Compound	Symmetry	Method	Result
rhombohedral Ba₂BN₂Cl	#166	r2SCAN meta-GGA	E_form -1.68 eV/atom
monoclinic Y₄ZnPSe₂	#10	r2SCAN meta-GGA	number of electrons in occupied 4p states per Se atom 4.6; occupied Se 4p band center relative to the Fermi level -4.45 eV